crystal, theory, remark, supersaturation expressed as a chemical potential difference [eV]
"GaP, doped with 10^18.4 cm⁻³ Mg, grown at 950 °C with anion share 0.5 and 10^−1 bar of hydrogen, annealed at 550 °C", HSE (33% exact exchange) defect and phase energies in mass action, -, 0.0921
"27% CuGaS2-alloyed CuGaSe2:P (N_P = 10^18 cm⁻³, T_growth = 575 °C, anion share = 0.9, Cu share = 0.9)", VASP (PBEsol), -, 0.465
Cu2O doped with nitrogen (10^20.7 atoms/cm³) and silver (10^17.4 atoms/cm³) and grown in 10^−0.5 bar of hydrogen at 1100 °C and anion share 0.6, VASP (PBEsol with hybrid band edges), "hydrogen from H2 or its compound with the anion, whichever gives it the lower chemical potential", 1.12
"cubic BN, doped with 10^18.5 cm⁻³ Si, grown at 1100 °C with anion share 0", VASP (PBEsol), -, 3.37